{"compound": "6H-carborundum", "space_group": "P63mc, #186", "system": "P63mc starting geometry (form 2)", "method": "DFT (r2SCAN)", "total energy with respect to the P63mc structure (form 1) [meV/atom]": -0.21}